[DFT-PBEsol] Mn6NiAs2 in P-62m (remark: doubtful): heat of formation = -0.02 eV per atom
[PET-OMat-S (machine-learned potential)] Sr3Zn6Sn3PbGe2 in Fmm2: heat of formation = -0.31 eV per atom
[RPA@r2SCAN] Ti2NbMoSi4 in Pmmm: heat of formation = -0.35 eV per atom
[rSCAN] Ba2AlSiP in P21/m (remark: doubtful: it includes the strain energy of another functional's geometry): heat of formation = -0.75 eV per atom
[DFT (r2SCAN)] CuAgAl2S3Te in Pm: heat of formation = -0.70 eV per atom
[MACE-MPA-0 (machine-learned potential)] Co3Pd5 in P2/m (remark: not the ground state): heat of formation = 0.05 eV per atom
[AM05] GaGeBi2 in Fm-3m: heat of formation = 0.16 eV per atom
[optB86b-vdW] BaSr3Hf4O12 in Amm2 (remark: doubtful: it includes the strain energy of another functional's geometry): heat of formation = -3.66 eV per atom
[DFT (LDA)] Hf3Pt2PdAl3 in P-62m (remark: doubtful: it includes the strain energy of another functional's geometry): heat of formation = -0.95 eV per atom
[hybrid DFT (HSE06)] Rh7Al in Fm-3m (remark: doubtful: it includes the strain energy of another functional's geometry): heat of formation = -0.37 eV per atom
[N12] La2Au3Sn6 in I4mm (remark: doubtful: it includes the strain energy of another functional's geometry): heat of formation = -0.55 eV per atom
[DFT (r2SCAN)] YTiTaO6 in P42nm: heat of formation = -3.44 eV per atom